First-principles data

## AgAl5S8 [F-43m]
r2SCAN results
computed direct band gap: 1.96 eV

## HfCo2Ni [P4/mmm]
r2SCAN results
shortest Co–Co bond length: 2.58 Å
shortest Hf–Ni bond length: 2.58 Å

## YMg5Au2 [Immm]
r2SCAN results
remark: metallic, and in good metals electrons carry most of the heat
B/G ratio: 2.58
longitudinal sound velocity: 3.99 km/s
vt: 2.02 km/s
average sound velocity: 2.26 km/s
θ_Debye: 241 K
theoretical minimum κL: 0.57 W/mK

## V3NiIr2 [Cmmm]
r2SCAN results
ε2 at 3 eV excluding the intraband (Drude) term: 24
ε2 at 5 eV excluding the intraband (Drude) term: 10

## NaV5S8 [Cm]
r2SCAN results
electron DOS effective mass: 1.4 m_e
effective density of states in the conduction band at 300 K: 4.1e+19 cm⁻³
gap to the next-higher conduction band in the same spin channel: 0.24 eV
absolute energy difference between the majority- and minority-spin conduction band edges: 0.26 eV
effective mass of holes: 2.2 m_e
density-of-states mass md* for holes: 2.6 m_e

## FeNi8Pd3 [Pm]
r2SCAN results
zz component of the Fe electric-field-gradient tensor in its principal axis system: 1.47 ×10²¹ V/m²
η of the EFG at Fe: 0.83

## KCuCrF6 [P21/c]
r2SCAN+U results
bulk modulus K: 48 GPa

## Ba3Sr2Au2 [C2/m]
r2SCAN results
modulus of elasticity in shear: 9.6 GPa
E-modulus: 24.0 GPa
Poisson coefficient: 0.25
mass per unit volume: 5.29 g cm⁻³
bulk modulus B: 16.1 GPa
universal anisotropic index: 0.30